clean TiN(100) surface, ordered monolayer of the phosphonic acid C11H25O4P (R-PO(OH)2 → RPO3H* + ½ H2, R = 11-hydroxyundecyl), molecules packed at 4.48 per nm², 2 to a cell; BEEF-vdW on rev-vdW-DF2 geometries (remark: this kind of calculation missed its lab check; such changes were mostly too negative); work function shift ΔΦ on coating 1.01 eV